First-principles data

When NiRu2W3 in P4/mmm is calculated with GGA-PBEsol, the compression modulus is 309 GPa. We ran rev-vdW-DF2 on Hf3TaSe8 in R-3m and found that its cell volume per atom is 24.6 Å^3/atom. We ran WC on Mn2N in Pnnm and found that its N(E) within ~0.2 eV of E_F is 0.654 states/eV per atom, its spin polarisation in the vicinity of the Fermi level is -14.53 % and its maximum site-projected spin moment is 2.198 μ_B. In experiments on Mn2N (orthorhombic, Pbcn), the ordered moment is 1.6 μB (for Mn, 120 K). We ran PET-MAD-S 1.6 (machine-learned potential) on AlGa2P2As in Pmm2 and found that its compression modulus is 73 GPa. When MoVTi3N5 in R3m is calculated with MACE-MPA-0 (machine-learned potential), the cell volume per atom is 9.5 Å^3/atom. When ZnCoRhTa in I-4m2 is calculated with GGA-PBEsol, the cell volume per atom is 13.4 Å^3/atom. We ran GW (G0W0@r2SCAN) on ZnHg3STe3 in R3m (+5.4% shear, axes [11-20] and [0001]) (remark: doubtful: the cell may not be fully relaxed) and found that its calculated bandgap is 0.38 eV. When CoAg4 in Ibam (uniaxially strained by -0.75% along [100]) is calculated with GGA-PBEsol, the longest Ag–X distance (X = first-shell neighbor) is 3.307 Å and the average transverse strain is 0.300 %.